Crystal & Symmetry & Theory & Result \\
\hline
monoclinic barium bismuthate & C2/m, #12 & r²SCAN & average Bader volume of Ba 23.9 Å³; average Bader volume of Bi 14.5 Å³; average Bader volume of O 14.8 Å³ \\
Ca₂In₇Sn₂ & C2/m, #12 & r²SCAN & zz component of the Ca electric-field-gradient tensor in its principal axis system 0.85 ×10²¹ V/m²; EFG asymmetry parameter η at the Ca site 0.43; Ca quadrupolar coupling constant C_Q (absolute value) 0.835 MHz; highest nuclear quadrupole resonance frequency of calcium 0.176 MHz; zz component of the Sn electric-field-gradient tensor in its principal axis system 17.7 ×10²¹ V/m²; EFG asymmetry parameter η at the Sn site 0.55 \\
Zn₂Ga₄Al & R3̄m, #166 & r²SCAN & absorptive part of the interband relative permittivity at 3 eV 5.5; absorptive part of the interband relative permittivity at 5 eV 1.1 \\
Ca₂Ir₄InGe₃ & P4̄m2, #115 & r²SCAN & shear modulus 43.6 GPa; tensile modulus 119 GPa; Poisson's ratio σ 0.36; theoretical density 10.5 g/cm³; bulk modulus 141 GPa; universal elastic anisotropy (A_U) 0.23 \\
La₃RhIn₃Si₂ & P6̄2m, #189 & r²SCAN & unscreened intraband plasma energy 2.37 eV; lowest bare plasma energy over all polarisations 2.05 eV; lowest plasmon energy 12.97 eV; solar energy absorption of an opaque layer 48 %; visible light transmittance of a 10 nm film 21 %; hyperbolic spectral bandwidth Δ(ħω) 0.01 eV \\
CaSb2H2F14 & P21/c & r²SCAN & first-neighbor distance r(H–F) 0.96 Å; first-neighbor distance r(Sb–F) 1.86 Å; first-neighbor distance r(Ca–F) 2.30 Å \\
Sc₂CoRh & Fm3̄m, #225 & r²SCAN & density of states at the Fermi level 0.27 per eV per atom \\
Ni3SnSb5 & P2/m & r²SCAN & average Bader volume of Ni 14.3 Å³; average Bader volume of Sn 22.8 Å³; average Bader volume of Sb 24.7 Å³ \\
Na₃EuBr₆ & R3, #146 & r2SCAN+rVV10 & average Bader charge of Na 0.88 e; average Bader charge of Eu 1.88 e; average Bader charge of Br -0.75 e \\
Rb₂Al₂O(PO₄)₂ & P1̄, #2 & r²SCAN & m_e* at 8° from the (010) plane normal 0.46 m₀; m_e* (20° from [101̄]) 0.50 m₀; m_e* (9° from [101]) 0.51 m₀ \\
Sr₂Rh₂Zn₃ & C2/m, #12 & r²SCAN & hyperbolic spectral bandwidth Δ(ħω) 0.00 eV; absorptive part ε_2 of the interband dielectric function averaged from 800 to 2500 nm 37 \\
Sr2Au9Al3 & C2/c & r²SCAN & calculated band gap 0.00 eV \\
Nb₃TeI₄Cl₃ & P3m1, #156 & r2SCAN+rVV10 shifted to the HSE06 gap & n_⊥c (λ = 589 nm) 3.04; refractive index for 589 nm light polarised parallel to the c-axis 2.90 \\
KTlAgI₃ & P2₁/m, #11 & r2SCAN+rVV10 & first-neighbor distance r(Ag–I) 2.86 Å; first-neighbor distance r(Tl–I) 3.41 Å; first-neighbor distance r(K–I) 3.42 Å \\
RbCd(CO3)F & P-6m2 & r2SCAN shifted to the HSE06 gap & direct absorption onset at α = 1 μm⁻¹ 5.35 eV; calculated absorption onset energy minus bandgap 1.76 eV; direct absorption onset at α = 10 μm⁻¹ 6.06 eV; direct absorption coefficient at 589 nm 0.00 per μm; ideal solar cell efficiency for a 0.5 μm thick absorber with direct absorption only 0.0 % \\
TiTa & P4/nmm, #129 & r²SCAN & number of electrons in occupied 3d states per Ti atom 2.9; occupied Ti 3d band centre relative to E_F -1.13 eV; number of electrons in occupied 5d states per Ta atom 4.1; occupied Ta 5d band centre relative to E_F -1.70 eV \\